Computed values

At the r²SCAN level, a Si dangling bond (backed by two Si and one O) with As in place of the Si near the interface of HfO2/SiO2 on Si(001) (0.5 Å from the bottom SiO₂/Si(001) interface (interface 4), on the Si side) (remark: one site in one model; shallow levels aren't counted) shows a single stable charge state over the full range of EF in the Si gap of 0.00 e.

According to r2SCAN+rVV10//rev-vdW-DF2, the reaction Rh(Cp)* → Rh(cyclo[CCHCHCHCH])* + H* on Si-terminated MnP-type RhSi(011) (axes b < a < c) precovered with 15.2 Si per nm² (1.58 nm² cell) (remark: this method puts whole depositions too far uphill; the surface itself rearranges; an adsorbed state may be short-lived) has a ΔEr (each adsorbed species calculated separately) of -0.93 eV.

According to HISS, a silicon vacancy (V_Si) near the interface of SiO₂ with (001)-oriented Si₀.₇₅Ge₀.₂₅ coherently strained to silicon (3.5 Å into Si₀.₇₅Ge₀.₂₅ from interface 1, site bonded to 1 Ge + 3 Si, EF at the Si₀.₇₅Ge₀.₂₅ VBM, against Si) (remark: one site in one model; a nearby site is lower; a lower state of another sort isn't counted; includes a wider rearrangement of the stack; not converged with the cell's size; not checked against measurements) has an E_form(q = -1) of 5.04 eV.

According to PW6B95-D3(BJ)//ωB97X-D3(BJ), the reactant complex of the gas-phase protolysis Ti(NH2)2Cl2 + NH3 → Ti(NH2)3Cl + HCl (singlet) (remark: not checked against measurements) has a ΔH_298 with respect to the isolated reactants of -55.9 kJ mol⁻¹.

At the r2SCAN+rVV10 level, (Mg, Hf)-codoped wurtzite AlN (25% and 25% of cation sites, respectively) with the dopants ordered into continuous columns parallel to c (homogeneous ferroelectric switching via the layered hexagonal (h-BN-like) state, Al₂₄Mg₁₂Hf₁₂N₄₈ supercell, zero external stress) shows a V/N_cation at the transition state of 22.71 Å³, a c/a ratio in the transition-state geometry of 1.276 and a theoretical band gap (at the transition state) of 2.26 eV.

At the G0W0@ωB97X-D3(BJ)//ωB97X-D3(BJ) level, gaseous RuCpEt(CO)2 (name: dicarbonyl(cyclopentadienyl)(ethyl)ruthenium) (remark: not checked against measurements) shows a binding energy of the occupied level numbered 13 from the HOMO, degenerate sets counted once of 15.4 eV, a binding energy of the occupied level numbered 14 from the HOMO, degenerate sets counted once of 18.1 eV, a binding energy of the occupied level numbered 15 from the HOMO, degenerate sets counted once of 18.3 eV, a binding energy of the occupied level numbered 16 from the HOMO, degenerate sets counted once of 18.4 eV, a binding energy of the occupied level numbered 17 from the HOMO, degenerate sets counted once of 18.6 eV and a binding energy of the occupied level numbered 18 from the HOMO, degenerate sets counted once of 18.6 eV.

According to LAK with a full core hole on r2SCAN geometries, an O atom (neighbours Ga at 1.84 Å (which has 4 O), Zn at 1.87 Å (4 O), Zn at 1.99 Å (4 O); 2.63 Å from the defect) at an O vacancy (charge +2; the missing O was bonded to 1 Ga and 2 Zn; nearest metals Zn at 2.1 Å, Ga at 2.5 Å, Zn at 2.5 Å, Ga at 2.6 Å and Ga at 3.7 Å) in amorphous Ga-Zn oxide (Ga:Zn = 1:2) (1 eV broadening, energy scale calibrated to ZnO's measured peak) (remark: such values missed their lab check; a learned potential made the glass) has a photon energy at which the O K-edge absorption cross section first reaches 0.25 Mb of 532.11 eV, a centroid energy of the O K-edge absorption spectrum between 528 and 548 eV of 538.56 eV, an O K-edge XAS peak position (1st of 3 peaks) of 533.6 eV, an E_peak (O K-edge XAS, 2nd of 3 peaks) of 536.5 eV and an oxygen K-edge NEXAFS peak position (3rd peak out of 3) of 544.3 eV.

According to G0W0@ωB97X-D3(BJ)//ωB97X-D3(BJ), gaseous Mo(O2CH)2 (name: bis(formato)molybdenum) (remark: not checked against measurements) has a binding energy of the occupied level numbered 7 from the HOMO, degenerate sets counted once of 12.4 eV, a binding energy of the occupied level numbered 8 from the HOMO, degenerate sets counted once of 13.1 eV, a binding energy of the occupied level numbered 9 from the HOMO, degenerate sets counted once of 15.7 eV, a binding energy of the occupied level numbered 10 from the HOMO, degenerate sets counted once of 16.0 eV, a binding energy of the occupied level numbered 11 from the HOMO, degenerate sets counted once of 16.5 eV and a binding energy of the occupied level numbered 12 from the HOMO, degenerate sets counted once of 16.8 eV.